Calculated properties

| Formula | Space group | Case | Method | Remark | Smallest-magnitude principal value of the ⁹¹Zr hyperfine tensor [MHz] | A(⁹¹Zr) principal value (middle in magnitude) [MHz] | Largest-magnitude principal value of the ⁹¹Zr hyperfine tensor [MHz] |
|---|---|---|---|---|---|---|---|
| ordered Hf0.5Zr0.5O2 | Pc, no. 7 | (Sc_Hf–W_Hf) defect complex, polar orthorhombic phase, Hf and Zr in alternate (001) planes, charge 0, spin 1/2, about C1 symmetry, nucleus: Zr with 7 O at 2.03 to 2.25 Å, 3.47 Å from the atom with the most spin | HSE06 | hardly checked against measurements for such a metal; the isotropic part is numerically unsure by about 3 MHz; the isotropic part lacks core polarization | -10.6 | -11.5 | -12.4 |
| monoclinic ZrO2 | P21/c | Mg on Zr's site next to Nb on Zr's site, charge -2, spin 1/2, about C1 symmetry, nucleus: Zr with 7 O at 2.06 to 2.28 Å, 3.44 Å from the atom with the most spin | HSE06 | hardly checked against measurements for such a metal; the isotropic part is numerically unsure by about 3 MHz; the isotropic part lacks core polarization | -10.0 | -11.0 | -12.0 |